C1 Sc2 Sn1 [P6_3/mmc] by r2SCAN+rVV10 -> enthalpy of formation -0.82 eV atom⁻¹